Computed values

r2SCAN meta-GGA predicts that rhenium(10-11) in P63/mmc (16.8 Å slab, cut between atomic planes 1.75 Å apart, reconstructed in a cell of 5.24 × 5.51 Å at 105°, for the Re atom 2.05 Å below the outermost atom) (remark: in r2SCAN the structure is unstable, or nearly so, even before it's strained) has a Bader charge of 0.05 e and a shortest Re-Re distance of 2.638 Å.

r2SCAN meta-GGA predicts that zirconium trialuminide(101) in I4/mmm (D023 structure, 15.6 Å slab, with a stepped cut in a cell of 8.00 × 9.06 Å at 77°, on one of the slab's two faces, for the Zr atom 0.88 Å below the outermost atom) has a Bader charge of 0.93 e and a shortest Zr-Al distance of 2.813 Å.

r2SCAN meta-GGA predicts that zirconium disilicide(010) in Cmcm (C49 phase (c < a < b setting), 22.3 Å thick slab, stepped termination in a 3.67 × 7.37 Å cell, Si atom 1.84 Å beneath the topmost atom of one surface) has a Bader charge of -0.93 e and a shortest Si-Si distance of 2.452 Å.

r2SCAN meta-GGA predicts that silicon(310) in Fd-3m (step-cut slab, t = 18.1 Å, 2D cell parameters 10.18 Å, 10.18 Å and 115°, on one side, Si at 0.24 Å inward of the atom nearest the vacuum) has a Bader charge of -0.37 e and a shortest Si-Si distance of 2.306 Å.

r2SCAN meta-GGA predicts that the (111) surface of InSb in F-43m (18.9 Å slab, with a stepped cut in a cell of 9.27 × 9.27 Å at 60°, on one of the slab's two faces, for the outermost In atom) (remark: may depend on the slab's thickness) has a Bader charge (the lower of its 2 distinct values) of 0.44 e, a Bader charge (the higher of its 2 distinct values) of 0.49 e, a shortest In-Sb distance (the lower of its 2 distinct values) of 2.799 Å and a shortest In-Sb distance (the higher of its 2 distinct values) of 2.939 Å.

r2SCAN meta-GGA gives niobium trialuminide(101) in I4/mmm (D0₂₂, 17.5 Å slab, stepped surface, 5.07 × 7.42 Å surface cell at 73°, Al atom 0.75 Å below the topmost atom) (remark: r2SCAN probably overstates the clean faces' magnetism) a Bader charge of 0.11 e, a shortest Al-Al distance of 2.67 Å and an atomic magnetic moment of 0.00 μB.

r2SCAN meta-GGA predicts that nickel monosilicide(100) in Pnma (MnP-type structure, axes b < a < c, 15.3 Å slab, with a stepped cut in a cell of 6.49 × 6.49 Å at 118°, on one of the slab's two faces, for the Si atom 0.13 Å below the outermost atom) (remark: may depend on the slab's thickness) has a Bader charge of 0.36 e and a shortest Si-Ni distance of 2.305 Å.

r2SCAN meta-GGA predicts that tantalum nitride(110) in Fm-3m (15.5 Å slab, a cut that shares one atomic plane's atoms between the two sides, with N outermost on one side and Ta on the other, reconstructed in a cell of 3.11 × 8.79 Å, on the side cut with N outermost, for the outermost N atom) (remark: in r2SCAN the structure is unstable, or nearly so, even before it's strained; may depend on the slab's thickness; r2SCAN probably overstates the clean faces' magnetism; the clean faces are a reconstruction, which may need heat to form; the slab may have begun to change phase, so it may depend on the thickness; the slab has begun to turn into another phase) has a Bader charge of -1.36 e and a shortest N-Ta distance of 1.888 Å.

r2SCAN meta-GGA predicts that lead selenide(110) in Fm-3m (slab thickness 17.5 Å, stepped cleavage surface, lateral cell dimensions 6.18 × 8.74 Å, Pb at depth 0.13 Å from the uppermost atom) has a Bader charge of 0.90 e and a shortest Pb-Se distance of 2.841 Å.